Simulation summary

r2SCAN meta-GGA predicts that RbMg3Co2In6 [P6/mmm] has a volume of 22.5 Å³ per atom.
r2SCAN meta-GGA predicts that Ba2Sr2Os2O9 [P321] has a volume of 14.5 Å³ per atom.
r2SCAN meta-GGA predicts that CsBaF3 [P63/mmc] has a volume of 28.0 Å³ per atom.
r2SCAN meta-GGA predicts that ZnCoSe2 [P-4m2] has a volume of 22.0 Å³ per atom.